Computed values

When the reaction N-H* + InMe3 → N-InMe2* + CH4 (first ligand exchange) on amorphous Si3N4 with 4.3 NH2 and 4.3 NH per nm² (1.16 nm² cell) is calculated with r²SCAN+rVV10 (remark: one patch of a glass that a learned potential made), the TS bond length of the new H-C bond is 1.52 Å, the TS bond length of the new In-N bond is 2.28 Å, the saddle-point distance R(N···H) of the bond broken in the reaction is 1.24 Å, the saddle-point distance R(In···C) of the bond broken in the reaction is 2.57 Å and the lower bound on the magnitude of the TS imaginary frequency is 1257 cm^-1. When the reaction NH3(g) + C2H5* → NH2* + C2H6(g) (exchange with a surface group; the molecule's H atom bonds to the surface group's C atom, and the rest of the molecule stays on the surface) at a surface Ga atom on otherwise clean GaN(11-20) (a neighbouring N bears H, 1.14 nm² cell) is calculated with r²SCAN+rVV10, the d(H–C) at the TS (bond formed) is 1.26 Å, the R(N-H) in the transition-state geometry, bond broken is 1.56 Å and the lower bound on ν_imag at the transition state is 659 cm^-1. When the reaction SiH3* → SiH2* + H* (decomposition of an adsorbed fragment; the group's H moves to a surface C atom that is bonded to its site) at the two atoms of one dimer (C-SiH3 and bare C) on diamond(001)-2x1, H-covered except at the site (1.01 nm² surface cell) is calculated with r²SCAN+rVV10, the d(H–C) at the TS (bond formed) is 1.60 Å, the R(Si-H) in the transition-state geometry, bond broken is 1.66 Å and the lower bound on ν_imag at the transition state is 1524 cm^-1. We ran r²SCAN+rVV10 on the reaction O-AlMe2* + H2O → O-AlMe(OH)* + CH4 (co-reactant's ligand exchange; following O-H* + AlMe3 → O-AlMe2* + CH4; the grafted Al is bonded to one O and one OH of the surface) on hydroxylated m-HfO2(-111) surface with 2.3 nm⁻² terminal and 2.3 nm⁻² bridging OH (1.31 nm² supercell) and found that its TS bond length of the new H-C bond is 1.34 Å, its TS bond length of the new Al-O bond is 3.07 Å, its saddle-point distance R(O···H) of the bond broken in the reaction is 1.29 Å, its saddle-point distance R(Al···C) of the bond broken in the reaction is 2.15 Å, its saddle-point distance R(Hf···C) of the bond broken in the reaction is 3.96 Å and its lower bound on the magnitude of the TS imaginary frequency is 937 cm^-1. We ran r²SCAN+rVV10 on the reaction O-H* + O-GaEt2* → (O)2GaEt* + C2H6 (later ligand exchange; following O-H* + GaEt3 → O-GaEt2* + C2H6; the grafted Ga is bonded to one O and one OH of the surface) on hydroxylated rutile-SnO2(110) carrying 4.7 terminal OH nm⁻² and 4.7 bridging OH nm⁻² (1.29 nm² surface cell) (remark: other bonds change too; sensitive to the slab's thickness) and found that its d(H–C) at the TS (bond formed) is 1.37 Å, its R(O-H) in the transition-state geometry, bond broken is 1.31 Å, its R(Ga-C) in the transition-state geometry, bond broken is 2.13 Å and its lower bound on ν_imag at the transition state is 1152 cm^-1.